Cd$_{11}$Ge$_2$Te$_{11}$ (Pmm2) by r²SCAN+rVV10 -> calculated E$_P$ at the smallest direct gap 1.31 eV
Bi$_2$GeS$_4$ (R$\bar{3}$m) by DFT-r2SCAN -> calculated E$_P$ at the smallest direct gap 0.29 eV